According to transition-state theory on rev-vdW-DF2//r2SCAN+rVV10, the reaction O-H* + O-Ti(OiPr)3* → (O)2Ti(OiPr)2* + iPrOH (later ligand exchange; following O-H* + Ti(OiPr)4 → O-Ti(OiPr)3* + iPrOH; the grafted Ti is bonded to two O and one OH of the surface) on hydroxylated monoclinic HfO$_{2}$(001) surface bearing 7.6 bridging OH per nm² (simulation cell of area 1.06 nm²) (remark: r2SCAN+rVV10 missed its lab check on barriers; the products lie above the transition state) has a log₁₀(k/s⁻¹) for barrier crossing at 100 °C of 4.3, a log₁₀(k/s⁻¹) for barrier crossing at 200 °C of 6.1, a log₁₀(k/s⁻¹) for barrier crossing at 300 °C of 7.3 and a log₁₀(k/s⁻¹) for barrier crossing at 400 °C of 8.2. At the RPBE//rev-vdW-DF2 level, the O-assisted conversion of cod* into cyclo[CH$_{2}$CH$_{2}$CHCHCH$_{2}$CHCHCH]* + OH* on Pt(111) (cod: 1,5-cyclooctadiene) (remark: not checked against measurements) shows an energy of reaction with all species adsorbed separately of -0.22 eV. At the r²SCAN level, F on O's site next to Sn on Si's site in α-quartz SiO2 in P3221 (net spin 1 μB at charge 0 and 0 μB at charge -1, in a metastable form at charge -1) (remark: it has rearranged away from the named sites; such energies were too low in their lab check) shows a vertical emission energy for radiative electron capture at charge state 0 of 1.54 eV, a vertical optical transition energy for electron ionization at q = -1 of 4.08 eV, a classical (Franck-Condon) emission energy for radiative hole capture at charge -1 of 2.53 eV and a vertical valence-band-to-defect transition energy, initial charge 0 of 5.07 eV. At the HSE level, Mg$_{\mathrm{Hf}}$-V$_{\mathrm{O}}$ in ordered Hf$_{0.5}$Zr$_{0.5}$O$_{2}$ in Pc (chemically ordered alloy, most stable configuration at every charge state) (remark: the supercell may bias an open shell's anisotropy; a doubtful electronic state; not checked against measurements) shows a (0/-1) charge transition level above the VBM at -1.5% hydrostatic volume change of 4.445 eV, a (0/-1) charge transition level above the VBM at +1.5% hydrostatic volume change of 4.441 eV, a (0/-1) charge transition level above the VBM at -2% biaxial strain in the (001) plane of 4.494 eV, a (0/-1) charge transition level above the VBM at +2% biaxial strain in the (001) plane of 4.408 eV, a defect level E(0/-1) − E$_{v}$, uniaxially stressed along [100] to -1% strain of 4.433 eV and a defect level E(0/-1) − E$_{v}$, uniaxially stressed along [100] to +1% strain of 4.451 eV. At the ωB97M-V/C-PCM//B3LYP-D4 level, Ga–O bond scission in Ga(OH)$_{2}$(H$_{2}$O)–OIn(OH)$_{2}$(H$_{2}$O) (cluster model of In-, Ga-, Zn- or Sn-based oxides like IGZO or ITO) by H$_{3}$PO$_{4}$ in water (1 M etchant, 3 more waters treated explicitly, bond from the metal to the incoming group forms first) (remark: this method missed its lab check; the metal has fewer neighbors than in many solids, so may react far more easily than its film; the metal may hold too few waters; ωB97M-V's barriers on metals are below measured ones; forms with a further bridge, which can be much lower, were left out) shows a common logarithm of the transition-state theory (TST) rate per bond per second in 1 molar etchant at 25 °C of 6.0. According to r2SCAN molecular dynamics, one impact of a neutral 25 eV Ne atom on rearranged form of amorphous Si3N4 with F and NH (incident along the normal, aimed at a point 0.1 Å from the highest Si atom, on a line that passes 0.69 Å from F 0.6 Å above the top and 0.10 Å from Si 0.8 Å below the top, slab at 0 K, depths below the host's highest atom, negative above it) (remark: one trajectory, not a mean; a learned potential made the glass) has a rise in potential energy 31.6 fs into the simulation of 10.57 eV, a rise in potential energy 40.6 fs into the simulation of 8.73 eV, a rise in potential energy 49.6 fs into the simulation of 10.77 eV, a rise in potential energy 64.6 fs into the simulation of 14.84 eV, a rise in potential energy 87.1 fs into the simulation of 17.26 eV and a rise in potential energy 127.6 fs into the simulation of 12.66 eV. According to harmonic transition-state theory on r2SCAN+rVV10//rev-vdW-DF2, the reaction Ru(EtCp)(dmpd)* + O* → Ru(CH3C(CH)CHC(CH2)CH3)(EtCp)* + OH* on Ru(10-15) precovered with 5.9 O per nm² (1.69 nm² cell, dmpd: 2,4-dimethylpentadienyl) (remark: the same calculation in rev-vdW-DF2 missed its lab check on clean surfaces' barriers; the layer rearranges into a higher form than its reference, and a lower one may exist; the barrier may be far too high, as the path may not begin at the reactant's lowest pose; the search may have missed a lower arrangement of the layer; may be too fast, as any rise to the separated fragments isn't counted) has a log10 of the site-normalized forward rate constant in s⁻¹ at unit coverages, 200 °C of -4.7, a log10 of the site-normalized forward rate constant in s⁻¹ at unit coverages, 300 °C of -1.6 and a log10 of the site-normalized forward rate constant in s⁻¹ at unit coverages, 400 °C of 0.5. At the PBE0-D3(BJ)//ωB97X-D3(BJ) level, the gas-phase reaction Hf(CH3O)(MeCp)2(CH3) + cyclo[CH2SiH2CH2SiH2] → Hf(CH2SiH2CH2SiH2(cyclo[CHCHCHCHC(CH3)]))(CH3O)(MeCp)(CH3) (second reactant: a molecular model of a carbosilane ring of two Si; surface modeled: a low-k organosilicate) (remark: not checked against measurements; another of the model's groups binds in the highest saddle, which may lie too low) shows an enthalpy of activation at 298 K (singlet pathway, from separated reactants) of 185.5 kJ mol⁻¹. According to r2SCAN+rVV10 on rescaled r2SCAN geometries, F trapped at a vacancy of Ti in TiC in Fm-3m (F next to 5 Ti and 2 C, host C displaced off the lattice sites, including the vacancy's formation, F taken from HF with release of H2, removed Ti referred to the pure element) (remark: not checked against measurements) has a solution energy without ZPE correction of 4.58 eV and an impurity solution energy after r2SCAN zero-point correction of 4.53 eV. At the PBEsol on HSE06 geometries level, Ca$_{\mathrm{Y}}$-N$_{\mathrm{O}}$ in cubic yttrium oxide in Ia$\bar{3}$ (charge +2, spin 1, on the Y site with 6 O at a mean 2.28 Å, about C1 symmetry, nucleus: O with 4 Y at 2.28 to 2.31 Å, 2.89 Å from the atom with the most spin) shows an isotropic hyperfine interaction with the oxygen-17 nucleus of -2.09 MHz, a ¹⁷O anisotropic HFCC A$_{aniso}$ (A∥ = A$_{iso}$ + 2A_aniso) of -2.94 MHz, a ¹⁷O C$_{Q}$ of 1.01 MHz and a Voronoi atomic spin population ρ of 0.035 electrons. According to r²SCAN, H diffusion along the coincidence interface of Cu(111) with Al-terminated α-Al$_{2}$O$_{3}$(0001) (near-coincidence 13:4 cell, rotated through 13.9°, Al$_{2}$O$_{3}$ layer under -4.2% and -4.2% in-plane strain) (remark: this method missed its lab check; an idealized interface; the cell's two interfaces act on each other across the thin layer) has a hydrogen interstitial migration energy in the [$\bar{1}$01] direction of 0.29 eV and a hydrogen interstitial migration energy in the [1$\bar{2}$1] direction of 0.29 eV. According to r²SCAN, an In atom (bonded to 5 O; 3.72 Å from the defect) at an O vacancy holding one H (charge +1; as H on metal; the missing O was bonded to 3 In; nearest metals In at 2.1 Å, In at 2.2 Å, In at 2.2 Å, In at 3.0 Å and In at 3.5 Å) in amorphous In-Ga-Zn oxide (In:Ga:Zn = 4:1:1) (remark: such values missed their lab check, which had only other elements; a learned potential made the glass) has a ¹¹⁵In NQCC (C_Q) of 290 MHz and an EFG asymmetry parameter η of 0.36.